First-principles data

Within r²SCAN, HfSnO4 [#15] (+1.5% biaxial (100) strain at constant perpendicular cell length) is found to have a static relative permittivity of 22.